Benchmark for Tl-2201 (Tl2Ba2CuO6) (I4/mmm)

### Density
| source | value | notes |
|---|---|---|
| r2SCAN | 7.95 g/cm³ | calculated |
| PBE | 7.708 g/cm³ | calculated |
| r2SCAN+U | 7.91 g/cm³ | calculated |
| PBEsol | 8.131 g/cm³ | calculated |
| experiment | 8.06 g/cm³ | - |

### Lattice constant a
| source | value | notes |
|---|---|---|
| PBE | 3.905 Å | calculated |
| PBEsol | 3.83 Å | calculated |
| experiment | 3.866 Å | tetragonal Tl-2201, single crystal, 298 K, single-crystal x-ray diffraction |
| experiment | 3.86 Å | tetragonal |
| experiment | 3.87 Å | tetragonal |

### Lattice constant c
| source | value | notes |
|---|---|---|
| PBE | 23.82 Å | calculated |
| PBEsol | 23.47 Å | calculated |
| experiment | 23.24 Å | tetragonal |
| experiment | 23.225 Å | - |